Simulation summary

Task: estimate the PBEsol on r2SCAN+rVV10 geometries result for a vacuum-separated Hf0.5Zr0.5O2 (101) slab containing 6 cation planes and constructed from the tetragonal structure (space group P42/nmc) (indexed on a 3.6 × 3.6 × 5.2 Å cell, Hf and Zr in alternate planes, bare, doped with 1 Sr for Hf and 1 O vacancy per 45 Å² cell, dopants in the second cation layer) (remark: the same calculation in r2SCAN+rVV10 missed its lab check; the doped film is only metastable; the doped film is only metastable with the dopants in the middle).
Answer: segregation energy from the film's middle (negative if favorable) -2.003 eV per Sr

Q: What does r2SCAN+rVV10 give for an unsupported (100) nanosheet comprising 6 cationic layers of orthorhombic Pca21-ZrO2 (polar axis ∥ c, uncapped, 1×2 cell, Zr-site Sr doping in the first subsurface cation plane, 1 Sr and 1 O vacancy per 51 Å²) (remark: this method missed its lab check; includes a move of the O vacancy to the surface; the doped film is only metastable with the dopants in the middle)?
A: The segregation energy from the film's middle (negative if favorable) is -0.649 eV per Sr.